Computed values

Crystal  Symmetry  Case  Functional  Remark  Result
gas-phase reaction InH2(nPr) → InH2 + nPr  -  -  CCSD(T)//PBE0-D3(BJ)  not checked against measurements  bond strength as the dissociation enthalpy at T = 298 K 254.5 kJ mol⁻¹
F-43m GaAs with [Ge_Ga] = 1.4×10²¹ cm⁻³ (6.25% of Ga sites)  -  non-SOC calculation, ordered array of neutral impurities, host at its undoped r2SCAN lattice constants  HSE06 on r²SCAN geometries  not checked against measurements  number of conduction electrons per impurity atom 1; theoretical intrinsic band gap of the host material 1.300 eV
free-standing monolayer GaSe  -  -  G0W0 from r²SCAN  -  theoretical bandgap 3.68 eV
RuF⁺ + Cl + 2e⁻ channel in electron ionization of gaseous RuFCl  -  -  CCSD(T)//ωB97X-D3(BJ)  not checked against measurements  minimum energy thermochemically required for the reaction at 0 K 12.50 eV
Ti-doped polar orthorhombic Hf$_{0.5}$Zr$_{0.5}$O$_2$ (Pca2₁) with Ti on 6.25% of cation sites  -  (111) thin film, in-plane biaxial strain -2%, one Hf$_{15}$Zr$_{15}$Ti$_2$O$_{64}$ quasirandom supercell, homogeneous ferroelectric switching with the path passing through the tetragonal polymorph  r²SCAN+rVV10  -  volume per cation site at the transition state 33.07 Å3; theoretical energy band gap (at the transition state) 3.43 eV
beta-Ga2O3  C2/m  interstitial C, charge +3, spin 1/2, about Cs symmetry, nucleus: O with 1 C at 1.37 Å and 2 Ga at 1.97 to 2.15 Å, 1.37 Å from the atom with the most spin, mean of 2 alike  HSE06 hybrid DFT  this charge is never the stable one; the sign means little, as η is near 1  ¹⁷O C$_Q$ 7.86 MHz; asymmetry parameter η 0.94
clean Ge(001)-(2×1) surface  -  neutral Al atom on Ge's site, surface cell area 1.28 nm²  r²SCAN+rVV10  this method missed its lab check; may include the trapping of the dopant's carrier  E$_{seg}$, 9th → 1st (outermost) layer (negative if favorable) -0.28 eV; second-layer (first subsurface layer) segregation energy, referenced to the ninth layer, negative if favourable 0.06 eV; segregation energy from the ninth to the third atomic layer (between the dimer rows), negative if favourable -0.19 eV; segregation energy from the ninth to the third atomic layer (under a dimer row), negative if favourable -0.10 eV; E$_{seg}$, 9th → 4th layer, between dimer rows (negative if favorable) -0.08 eV; ΔE$_{seg}$ (L9 → L4, sub-dimer-row site), <0 favourable 0.06 eV
Ti(OMe)4 adsorbed on fluorinated α-Al2O3(0001), with 15.3 bridging F per nm²  -  undissociated, 0.73 molecules/nm²  r²SCAN+rVV10  -  total Bader charge summed over the adsorbate atoms, net of nuclear charge 0.04 e; VL shift upon adsorption -0.51 eV
fluorinated rutile SnO2(110), with 4.7 terminal F and 4.7 bridging F per nm²  -  etch step *SnF + *O + HF(g) + HF(g) → *SnF-F + *O-H + HF(g) (HF splitting its H-F bond over SnF and O, with a second HF as the proton's relay), 1.29 nm² supercell  HSE06-D3(BJ)//r²SCAN+rVV10  not checked against measurements; a higher saddle may lie on the way; other bonds change too; sensitive to the slab's thickness; the product isn't quite the equation's; the saddle covers only a later part of the step; the saddle covers only part of the step  reverse activation energy relative to the adsorbed products 0.16 eV
anatase TiO2 with 2 Gd for Ti and 1 O vacancy in 16 formula units  -  lowest arrangement found, stress-free, space group P1  r²SCAN+rVV10  not checked against measurements; the anatase cell is probably only metastable  smallest lattice constant 3.780 Å; median cell edge length 3.813 Å; length of the longest cell axis 10.064 Å; cell volume divided by the number of formula units 36.26 Å3; maximum ionic displacement relative to the ideal sites 0.65 Å
InGaZnO$_4$ (amorphous, low density, 5.53 g/cm³)  -  O atom (bonded to 2 In and 1 Ga; 2.23 Å from the defect) at an O vacancy (charge +2; the missing O was bonded to 2 In, 1 Ga and 1 Zn; nearest metals Ga at 2.0 Å, Zn at 2.0 Å, In at 2.2 Å, In at 2.7 Å and In at 2.8 Å)  LAK on r²SCAN geometries  such values missed their lab check; a learned potential made the glass  ¹⁷O quadrupolar coupling constant C_Q 6.32 MHz
formation of the NbF$_4$(C$_2$H$_4$)⁺/F⁻ ion pair in electron collisions with free NbF$_5$(C$_2$H$_4$) molecules  -  -  r²SCAN-D4//ωB97X-D3(BJ)  not checked against measurements  minimum energy thermochemically required for the reaction at 0 K 9.56 eV